Computed values

Task: estimate the DFT-r2SCAN result for an O atom (bonded to 1 In and 2 Ga; 2.88 Å from the defect) at an O vacancy holding one H (charge -1; as H on metal; the missing O was bonded to 2 In and 1 Ga; nearest metals Ga at 1.8 Å, In at 2.2 Å, In at 2.5 Å, Ga at 3.2 Å and In at 3.5 Å) in a-InGaZnO4 (low density, 5.24 g/cc) (remark: such values missed their lab check; a learned potential made the glass; metals trap two of the electrons, and in HSE06 such forms are almost never as stable as charge +1; includes a lasting rearrangement of the glass).
Answer: nuclear quadrupole coupling constant C_Q of ¹⁷O 5.12 MHz and η (EFG) 0.18